Simulation summary

La2O2Se in No. 139 (+0.5% biaxial strain in the (001) plane) was studied in DFT (PBEsol), where its strain-induced change in total energy equals 0.490 meV atom⁻¹ and its mean biaxial stress (tension positive) equals 0.898 GPa.
Within CHGNet 0.3.0 (machine-learned potential), CuMnAs in P4/nmm (-2% biaxial strain in the (001) plane) (remark: not the ground state) is found to have a strain-induced change in total energy of 3.505 meV atom⁻¹ and a mean biaxial stress (tension positive) of -1.807 GPa.
RuNb5 in No. 123 (-0.8% uniaxial strain along [100]) was studied in PET-OMat-S (machine-learned potential), where its strain-induced change in total energy equals 0.587 meV atom⁻¹ and its uniaxial stress (tension positive) equals -1.356 GPa.
Within r2SCAN meta-GGA, InNa3P2 in No. 72 (-1% biaxial strain in the (001) plane) is found to have a strain-induced change in total energy of 0.643 meV atom⁻¹ and a mean biaxial stress (tension positive) of -0.414 GPa.
zinc-blende InSb in F-43m (+1.2% uniaxial strain along [001]) was studied in DFT (PBEsol), where its strain-induced change in total energy equals 0.531 meV atom⁻¹ and its uniaxial stress (tension positive) equals 0.441 GPa.
Within r2SCAN+D3(BJ), ordered InSe2.5S0.5 in No. 1 (-1% uniaxial strain along [001]) is found to have a strain-induced change in total energy of 0.251 meV atom⁻¹ and a uniaxial stress (tension positive) of -0.289 GPa.
Within PET-MAD-S 1.6 (machine-learned potential), HgAu2GeTe4 in No. 121 (-0.5% uniaxial strain along [100]) is found to have a strain-induced change in total energy of 0.043 meV atom⁻¹ and a uniaxial stress (tension positive) of -0.079 GPa.
Within r2SCAN meta-GGA, Y2ScInN4 in Cmmm (-1.2% biaxial strain in the (001) plane) is found to have a strain-induced change in total energy of 4.816 meV atom⁻¹ and a mean biaxial stress (tension positive) of -4.874 GPa.
Ta2O5 in Cmmm (+1% biaxial strain in the (001) plane) was studied in DFT-LDA, where its strain-induced change in total energy equals 5.115 meV atom⁻¹ and its mean biaxial stress (tension positive) equals 5.922 GPa.
Within CHGNet 0.3.0 (machine-learned potential), cubic InP in No. 216 (+1% biaxial strain in the (110) plane) is found to have a strain-induced change in total energy of 0.910 meV atom⁻¹ and a mean biaxial stress (tension positive) of 0.505 GPa.
Within r2SCAN meta-GGA, ordered Cs0.5KRb0.5AuP in No. 6 (+2% biaxial strain in the (001) plane) is found to have a strain-induced change in total energy of 1.501 meV atom⁻¹ and a mean biaxial stress (tension positive) of 0.370 GPa.
YAlO3 in Pnma (+2.4% uniaxial strain along [100], other dimensions held) was studied in r2SCAN meta-GGA, where its strain-induced change in total energy equals 5.579 meV atom⁻¹ and its uniaxial stress (tension positive) equals 7.176 GPa.
Within SevenNet-l3i5+D3(BJ) (machine-learned potential), ordered Mg0.5Cd0.25Hg0.25Te in No. 156 (-1% biaxial strain in the (0001) plane) is found to have a strain-induced change in total energy of 1.268 meV atom⁻¹ and a mean biaxial stress (tension positive) of -0.598 GPa.
Sn3SeS5 in No. 146 (-2.25% uniaxial strain along [11-20], other dimensions held) was studied in r2SCAN+D3(BJ), where its strain-induced change in total energy equals 5.076 meV atom⁻¹ and its uniaxial stress (tension positive) equals -3.133 GPa.
Within SevenNet-l3i5 (machine-learned potential), Mg2Co3Ga in R-3m (-1% biaxial strain in the (0001) plane) is found to have a strain-induced change in total energy of 1.589 meV atom⁻¹ and a mean biaxial stress (tension positive) of -1.857 GPa.
CdZn2In2O6 in R3m (+3% biaxial strain in the (11-20) plane, other dimensions held) was studied in HSE06 hybrid DFT (remark: doubtful: two programs disagree under PBEsol), where its strain-induced change in total energy equals 21.82 meV atom⁻¹.